Crystal; Space group; Case; Method; Remark; Substitution energy [eV]
C1 N3 Nb2 Ta6; P2/m, no. 10; Mo(Nb) defect, 1 out of 4; rev-vdW-DF2; doubtful: it includes the strain energy of another functional's geometry; 0.85